Simulation summary

Task: estimate the r2SCAN+rVV10 result for CaGd2CBr3 (I4122, #98).
Answer: volume 24.6 A^3/atom

Task: estimate the DFT-r2SCAN result for BaRh2Si2 (I4/mmm, #139).
Answer: volume 20.6 A^3/atom